First-principles data

Within PBEsol, a 2D slab of CdSiSeTe2 (uniaxial strain ε_yy = +1%, y in-plane and ⊥ shortest lattice vector) (remark: doubtful) is found to have a vacuum work function of 4.74 eV.